amorphous TaLuHfOx (Ta:Lu:Hf = 47:27:26)
functional: r²SCAN
remark: a learned potential made the glass
static dielectric constant: 18.0

amorphous hafnium yttrium oxide (Y/(Hf+Y) = 0.13)
functional: r²SCAN
remark: a learned potential made the glass
static dielectric constant: 19.8